{"formula": "BiLaPd2SbSc", "sg": "P-4m2, #115", "xc": "r2SCAN meta-GGA", "net magnetization [μB per atom]": 0.00}
{"formula": "WC-type BOs", "xc": "r2SCAN meta-GGA", "net magnetization [μB per atom]": 0.00}
{"formula": "calcium lanthanum carbide (CaLa3C6)", "sg": "R3c, #161", "xc": "r2SCAN meta-GGA", "net magnetization [μB per atom]": 0.00}
{"formula": "InPSSi", "sg": "Cmc2_1, #36", "xc": "r2SCAN+rVV10", "net magnetization [μB per atom]": 0.00}
{"formula": "TaCrB2", "sg": "Amm2", "xc": "DFT (PBEsol)", "net magnetization [μB per atom]": 0.00}
{"formula": "K-Sr-Ir compound KSr2Ir", "sg": "R-3m, #166", "xc": "r2SCAN+rVV10", "net magnetization [μB per atom]": 0.00}
{"formula": "AsCd2I3Zn", "sg": "Pm, #6", "xc": "r2SCAN+rVV10", "net magnetization [μB per atom]": 0.00}
{"formula": "tantalum aluminum germanide (Ta5AlGe2)", "sg": "I4/mcm, #140", "xc": "r2SCAN meta-GGA", "net magnetization [μB per atom]": 0.00}
{"formula": "HgCd3In2As2S4", "sg": "Pmn21", "xc": "HSE06 hybrid DFT", "net magnetization [μB per atom]": 0.00}
{"formula": "zinc nickel oxide (Zn3NiO4)", "sg": "Cmc2_1, #36", "xc": "r2SCAN+U", "net magnetization [μB per atom]": 0.00}
{"formula": "copper niobium oxide (CuNbO3)", "sg": "C2/m, #12", "xc": "r2SCAN+U", "net magnetization [μB per atom]": 0.00}
{"formula": "B4MgN2OSc4", "sg": "R3m, #160", "xc": "r2SCAN meta-GGA", "net magnetization [μB per atom]": 0.00}